Calculated properties

an isolated pair of neutral Si and Se atoms (lowest electronic state found, relative to the separate atoms) was studied in scalar-relativistic r²SCAN (remark: not checked against measurements), where its interaction energy (0.5 Å apart) equals 967.6 eV, its interaction energy (0.6 Å apart) equals 550.2 eV, its interaction energy (0.7 Å apart) equals 316.9 eV, its interaction energy (0.8 Å apart) equals 192.8 eV, its interaction energy (0.9 Å apart) equals 123.4 eV and its interaction energy (1 Å apart) equals 81.25 eV. Within scalar-relativistic CCSD(T), an isolated pair of neutral Ge and Xe atoms (lowest electronic state found, relative to the separate atoms) (remark: not checked against measurements) is found to have an interaction energy (0.7 Å apart) of 840.6 eV, an interaction energy (0.8 Å apart) of 512.4 eV, an interaction energy (0.9 Å apart) of 316.3 eV, an interaction energy (1 Å apart) of 201.9 eV, an interaction energy (1.1 Å apart) of 133.8 eV and an interaction energy (1.2 Å apart) of 91.10 eV. a pair of neutral Mo and Bi atoms in vacuum (zero of energy at infinitely separated atoms, lowest electronic state obtained) was studied in scalar-relativistic r²SCAN (remark: not checked against measurements), where its interaction energy (0.4 Å apart) equals 7929.1 eV, its interaction energy (0.45 Å apart) equals 5546.6 eV, its interaction energy (0.5 Å apart) equals 3989.6 eV, its interaction energy (0.6 Å apart) equals 2217.6 eV, its interaction energy (0.7 Å apart) equals 1295.7 eV and its interaction energy (0.8 Å apart) equals 772.4 eV. Within scalar-relativistic MP2, a pair of neutral Mo and Ru atoms in vacuum (zero of energy at infinitely separated atoms, lowest electronic state obtained) (remark: not checked against measurements) is found to have an interaction energy (0.45 Å apart) of 3682.1 eV, an interaction energy (0.5 Å apart) of 2668.5 eV, an interaction energy (0.6 Å apart) of 1513.5 eV, an interaction energy (0.7 Å apart) of 897.5 eV, an interaction energy (0.8 Å apart) of 525.8 eV and an interaction energy (0.9 Å apart) of 304.9 eV. Within scalar-relativistic ωB97M-V, an isolated pair of neutral Xe and Re atoms (lowest electronic state found, relative to the separate atoms) (remark: not checked against measurements) is found to have an interaction energy (0.9 Å apart) of 510.0 eV, an interaction energy (1 Å apart) of 327.6 eV and an interaction energy (1.1 Å apart) of 214.2 eV. a pair of neutral Ge and Br atoms in vacuum (zero of energy at infinitely separated atoms, lowest electronic state obtained) was studied in scalar-relativistic LDA (remark: not checked against measurements), where its interaction energy (2 Å apart) equals -3.592 eV. Within scalar-relativistic CCSD(T), a pair of neutral Sc and Lu atoms in vacuum (zero of energy at infinitely separated atoms, lowest electronic state obtained) (remark: not checked against measurements) is found to have an interaction energy (1 Å apart) of 133.9 eV, an interaction energy (1.1 Å apart) of 86.23 eV, an interaction energy (1.2 Å apart) of 56.36 eV, an interaction energy (1.3 Å apart) of 37.35 eV, an interaction energy (1.4 Å apart) of 24.86 eV and an interaction energy (1.5 Å apart) of 16.59 eV. Within scalar-relativistic CCSD(T), a pair of neutral Cu and Tc atoms in vacuum (zero of energy at infinitely separated atoms, lowest electronic state obtained) (remark: not checked against measurements; less sure, as one determinant describes the pair poorly) is found to have an interaction energy (0.9 Å apart) of 194.2 eV, an interaction energy (1 Å apart) of 119.9 eV, an interaction energy (1.1 Å apart) of 74.85 eV, an interaction energy (1.2 Å apart) of 46.99 eV and an interaction energy (1.5 Å apart) of 12.03 eV.